First-principles data

[PBEsol on HSE06 geometries] Si₄O₅N₂ film on the Si(001) substrate, model's 4 Si atoms bonded to two O and two Si in the Si in a stack (remark: atoms' shifts narrowly missed their lab check; one small model of the interface; the frozen core made Si's shifts 12% too large in test molecules): mean initial-state ΔBE(Si 2p) relative to the Si interior average = 1.16 eV, lowest initial-state shift ΔE_B of the Si 2p level relative to its mean in the interior of the silicon = 0.82 eV, maximum initial-state contribution to the Si 2p binding-energy shift relative to the average line in the Si interior = 1.40 eV